Simulation summary

## LaAuSi (P63mc)
MACE-MPA-0 (machine-learned potential) results
remark: doubtful
formation energy: -0.86 eV/atom